Computed values

Compound & Case & Functional & Remark & Quadrupole coupling C_Q of ⁷¹Ga [MHz] \\
\hline
low-density a-InGaZnO4 model with ρ = 5.24 g·cm⁻³ & Ga atom (bonded to 4 O at 1.80 to 1.87 Å), defect-free, melt-quenched sample 1 & LAK on r²SCAN geometries & such values missed their lab check; a learned potential made the glass & -14.0 \\